[revPBE] hexagonal In (indium) (#194), (0001) face, 19.4 Å thick layer: work function = 3.70 eV; vs expt.: In (I4/mmm): work function 4.2 eV
[DFT (PBEsol)] Sr2CuO4, (001) film, about 12 Å thick (on the ordered crystal's own axes), with Ca for the outermost Sr: net magnetization = 0.01 μ_B/atom